Computed values

Q: What does PBE give for a sheet of MnFeP2S6?
A: The average nearest-neighbor distance is 2.145 Å, the thickness between the outermost atoms is 3.038 Å, the a is 5.854 Å and the average nearest-neighbor distance at the 3-coordinate S site is 2.323 Å.

Q: What does PBEsol give for TiV2NbO8 (titanium vanadium niobium oxide) (space group No. 35) (+3.38% shear strain between [001] and [100])?
A: The average nearest-neighbor distance is 1.906 Å, the minimum first-shell distance around V is 1.838 Å and the maximum first-shell bond length around vanadium is 2.045 Å.

Task: estimate the PBEsol result for Cd2ZnS2Se (space group Imm2) (+3% uniaxial strain along [100], other dimensions held).
Answer: average nearest-neighbor distance 2.432 Å, minimum first-shell distance around Zn 2.333 Å and maximum first-shell bond length around zinc 2.494 Å

Q: What does PBEsol give for V2InC (space group P63/mmc) (+3% uniaxial strain along [1-100], other dimensions held)?
A: The average nearest-neighbor distance is 2.245 Å, the minimum first-shell distance around V is 2.025 Å and the maximum first-shell bond length around vanadium is 2.052 Å.

Task: estimate the r2SCAN result for α-HNaO (space group No. 63) (+4.5% biaxial strain in the (001) plane, other dimensions held).
Answer: average nearest-neighbor distance 1.404 Å and maximum first-shell bond length around sodium 3.039 Å

Q: What does PBEsol give for Mn6RuPtN2 (manganese ruthenium platinum nitride) (space group No. 123) (+1.5% biaxial strain in the (001) plane, other dimensions held) (remark: doubtful)?
A: The average nearest-neighbor distance is 2.067 Å, the minimum first-shell distance around Mn is 1.907 Å and the maximum first-shell bond length around manganese is 1.925 Å.

Task: estimate the PBEsol result for O8Si2SnTi (space group No. 71) (on the lattice of SnGeSi2O8).
Answer: average nearest-neighbor distance 1.813 Å and average nearest-neighbor distance at the 6-coordinate Ti site 1.938 Å

Task: estimate the PBE result for a two-dimensional crystal of ClTeTl.
Answer: average nearest-neighbor distance 2.666 Å, thickness between the outermost atoms 5.104 Å, a 4.576 Å, b lattice parameter 6.107 Å and mean first-shell distance ⟨R⟩ for the Tl site 2.542 Å